DFT results

PtSn₄(101̄1) [P3₁21, no. 152] / r2SCAN / surface energy σ: 0.41 J m-2